First-principles data

When ordered PbSe0.125S0.125Te0.75 (space group P-1) is calculated with rVV10 (remark: doubtful: it includes the strain energy of another functional's geometry), the formation energy is -0.44 eV per atom. We ran MS-B86bl on PtTaSe5 (space group Cmcm) (remark: doubtful: it includes the strain energy of another functional's geometry) and found that its formation energy is -0.47 eV per atom. When Al5InSb6 (space group Pm) is calculated with GGA-PBEsol, the formation energy is -0.10 eV per atom. When KNaTc2Cl12 (space group R-3m) is calculated with r²SCAN, the formation energy is -1.04 eV per atom. We ran PET-OMat-S (machine-learned potential) on CaGa4 (space group C2/m) (remark: doubtful) and found that its formation energy is -0.37 eV per atom. We ran vdW-DF-cx on a nanosheet of MoNbS2Se2 (space group C2/m) (thickness 1 layer) (remark: doubtful: it includes the strain energy of another functional's geometry) and found that its formation energy is -0.90 eV per atom. We ran vdW-DF2 on ordered AlP0.625As0.375 (space group Pm) (remark: doubtful: it includes the strain energy of another functional's geometry) and found that its formation energy is -0.78 eV per atom. We ran TM on PdRu4Si5 (space group P4/mmm) (remark: doubtful: it includes the strain energy of another functional's geometry) and found that its formation energy is -0.69 eV per atom. When Zn3Pt4Mn (space group Pmmm) is calculated with PET-OMat-S (machine-learned potential), the formation energy is -0.53 eV per atom. When CuPd2Zr (space group Pmmn) is calculated with LDA (remark: doubtful: it includes the strain energy of another functional's geometry), the formation energy is -0.62 eV per atom. When ordered Cd0.8Zn0.2S0.2Te0.8 (space group Imm2) is calculated with GGA-PBEsol, the formation energy is -0.41 eV per atom. When Bi2MnSc6 (space group P-62m) is calculated with SevenNet-l3i5 (machine-learned potential), the formation energy is -0.43 eV per atom. When ordered Hf0.5Ti1.5Pt3 (space group Amm2) is calculated with LDA (remark: doubtful: it includes the strain energy of another functional's geometry), the formation energy is -0.97 eV per atom. We ran GGA-PBEsol on Sc6AsP2Sb2Bi (space group C2/m) and found that its formation energy is -1.17 eV per atom. We ran r²SCAN on ordered Co3Al1.5Ga2.5 (space group Pm) and found that its formation energy is -0.27 eV per atom. When RuMn5Nb6 (space group Immm) is calculated with HSE (remark: doubtful: it includes the strain energy of another functional's geometry), the formation energy is 0.36 eV per atom.